{"formula": "MnFeAl₂", "sg": "I4/mmm, #139", "case": "(001)-oriented surface, terminated by a half layer of Al over MnFe", "xc": "r2SCAN meta-GGA", "moment within spheres of topmost atoms (Fe) [μB]": 2.51, "moment within spheres of topmost atoms (Mn) [μB]": 3.52}
{"formula": "Nb₂O₅", "sg": "P1, #1", "case": "(010)-oriented surface, terminated by O (out of NbO) over Nb (out of NbO₂), 2 O (out of NbO₂), Nb (out of NbO) and 2 O", "xc": "r2SCAN meta-GGA", "mean surface energy [J/m²]": 0.76, "filled surface states above valence top [eV]": 0.23, "mean tensile surface stress averaged over directions [N/m]": 3.5}
{"formula": "PuHBrCl", "sg": "R3m, #160", "xc": "r2SCAN+rVV10", "sizes of spin moments (with spin-orbit coupling, Pu) [μB]": 4.10}
{"formula": "perovskite CsCdF₃", "case": "(100)-oriented surface, terminated by CsF over CdF₂, from the bulk band edges", "xc": "HSE06 hybrid DFT", "ionization potential [eV]": 6.90}
{"formula": "YAl₇N₈", "sg": "Cm, #8", "case": "nitrogen vacancy defect (Vac_N), site 2a at 0.7 0 0.01", "xc": "r2SCAN with HSE06 band edges", "remark": "further charges may be stable", "transition level above valence band (0/-1) [eV]": 4.23, "transition level below conduction band (0/-1) [eV]": 0.30}
{"formula": "MgV2O4", "sg": "I41/a", "case": "neutral Mg vacancy, Mg-rich", "xc": "r2SCAN+U", "defect formation energy [eV]": 5.28}
{"formula": "Lu1.3Sc0.7Si2O7", "sg": "C2/m", "case": "random alloy", "xc": "HSE06 hybrid DFT", "theoretical band gap with spin-orbit coupling [eV]": 6.53, "theoretical gap bowing [eV]": 0.07, "bowing with spin-orbit coupling [eV]": 0.20}
{"formula": "CrAsO₄", "sg": "Imma, #74", "case": "(100)-oriented surface, terminated by 2 O (out of 3 O) over 2 O, Cr₂As₂, 2 O, 3 O and CrAsO₂, from the bulk band edges", "xc": "HSE06 hybrid DFT", "electron affinity [eV]": 4.04}
{"formula": "beta-Si₃N₄", "sg": "P6₃/m, #176", "case": "oxygen–oxygen complex (O_N–Oᵢ)", "xc": "HSE06 hybrid DFT", "remark": "shallow levels aren't counted", "highest stable charge [e]": 0, "lowest stable charge [e]": -3}
{"formula": "Ba₂Sr₂Bi₂O", "sg": "I4/mmm, #139", "case": "migration of the barium vacancy, ion charge: 2, path: the easiest", "xc": "HSE06 on a learned potential's paths", "migration barrier [eV]": 1.01}
{"formula": "NaPr₂OsO₆", "sg": "P2₁/c, #14", "case": "(113̄)-oriented surface, terminated by O over 2 O", "xc": "r2SCAN meta-GGA", "outer atoms move out from slab middle (O) [Å]": -0.18}
{"formula": "thiospinel CuFeCr₄S₈", "case": "(331)-oriented surface, terminated by Cr (out of 3 Cr) over a half layer of S, Cu, a half layer of S and 2 S", "xc": "r2SCAN meta-GGA", "work function [eV]": 4.57}
{"formula": "W5Si3", "sg": "I4/mcm", "case": "dilute B solute on Si's site", "xc": "r2SCAN meta-GGA", "heat of solution at saturation [eV]": 0.63, "change of volume [Å³ per solute atom]": -6.1}
{"formula": "Ag₄SiO₄", "sg": "P4₂/n, #86", "xc": "r2SCAN with HSE06 band edges", "p type limit above valence band [eV]": -0.65, "n type limit below conduction band [eV]": -0.11}
{"formula": "Na₂PdO₂", "sg": "Immm, #71", "case": "fluorine replacing oxygen (F_O)", "xc": "r2SCAN with HSE06 band edges", "emission width at 300 K (electron capture at charge +1) [eV]": 0.46}
{"formula": "columbite-type ZnV₂O₆", "case": "zinc vacancy defect (Va_Zn)", "xc": "HSE06 hybrid DFT", "transition level above valence band (+4/+3) [eV]": 0.18, "transition level below conduction band (+4/+3) [eV]": 3.32, "transition level above valence band (+3/+2) [eV]": 0.66, "transition level below conduction band (+3/+2) [eV]": 2.84, "transition level above valence band (+2/-2) [eV]": 1.40, "transition level below conduction band (+2/-2) [eV]": 2.11}